Benchmark for Eu2RuH6 (Fm-3m)

Lattice constant a
- calculated, PBEsol: 7.341 Å
- expt.: 7.566 Å (Sr2RuH6 type, X-ray powder diffraction)